Calculated properties

With RPBE//rev-vdW-DF2, we obtain for the reaction Ru(CH2CHCHCH2)(PhEt)* → Ru(CH2CHCHCH)(PhEt)* + H* on Ru(0001) precovered with 0.6 PhEt per nm² (1.59 nm² cell, PhEt: ethylbenzene) an ETS relative to the gas-phase reactant of 0.24 eV.

With rev-vdW-DF2, we obtain for HCOOH* dissociation into HCO* and OH* on Ir(111) with 7.8 preadsorbed CO per nm² (surface cell area 1.03 nm²) (remark: this method missed its lab check on clean surfaces' barriers; the layer rearranges into a higher form than its reference, and a lower one may exist; any barrier to entering the layer is left out) an ETS relative to the gas-phase reactant of 0.16 eV.

With optB88-vdW//rev-vdW-DF2, we obtain for the reaction HCHO* → CH2* + O* on Mo(110) precovered with 8.9 Cl per nm² (1.12 nm² cell) (remark: the same calculation in rev-vdW-DF2 missed its lab check on clean surfaces' barriers; the layer rearranges into a higher form than its reference, and a lower one may exist; any barrier to entering the layer is left out) an ETS relative to the gas-phase reactant of -0.10 eV.

Calculations on the reaction Si2H6* → 2 SiH3* on Si-terminated Mo3Si(110) precovered with 5.9 I per nm² (1.35 nm² cell) with rev-vdW-DF2 (remark: this method missed its lab check on clean surfaces' barriers; the layer rearranges into a higher form than its reference, and a lower one may exist) yield an ETS relative to the gas-phase reactant of 1.46 eV.

Calculations on the reaction Rh(C2H4)2(Cp)* → Rh(C2H4)(Cp)* + C2H4* on Rh(111) precovered with 12.7 H per nm² (surface cell area 1.57 nm²) with rev-vdW-DF2 (remark: this method missed its lab check on clean surfaces' barriers; any barrier to entering the layer is left out; only an estimate, as no saddle converged) yield an ETS relative to the gas-phase reactant of 0.15 eV.

Calculations on the reaction Al(CH3CH(CH2)CH3)3* → Al(CH3CH(CH2)CH3)2* + CH3CH(CH2)CH3* on Al/Ni-terminated NiAl(110) precovered with 1.2 acac per nm² (1.64 nm² cell, acac: acetylacetonate) with RPBE//rev-vdW-DF2 (remark: the saddle has no imaginary mode on a rigid slab; the top lies below the separated reactants or products) yield an ETS relative to the gas-phase reactant of 1.24 eV.

With optB88-vdW//rev-vdW-DF2, we obtain for the surface reaction SiHCl3_ad → SiHCl2_ad + Cl_ad on Si-terminated MoSi2(112) (tetragonal phase) in the presence of 12.1 coadsorbed O per nm² (surface cell area 1.24 nm²) (remark: the same calculation in rev-vdW-DF2 missed its lab check on clean surfaces' barriers; the layer has a lower arrangement that the search missed; the surface itself rearranges; may include a further rebuilding of the surface; the barrier may be too low, as DFT didn't follow the whole path) an ETS relative to the gas-phase reactant of 0.57 eV.

With rev-vdW-DF2, we obtain for the reaction Co(iPr-amd)2* → Co(iPr-amd)* + iPr-amd* on Si-terminated CoSi2(111) precovered with 6.1 Co per nm² (1.49 nm² cell, iPr-amd: N,N'-diisopropylacetamidinate) (remark: this method missed its lab check on clean surfaces' barriers; DFT didn't follow the whole path) an ETS relative to the gas-phase reactant of -3.44 eV.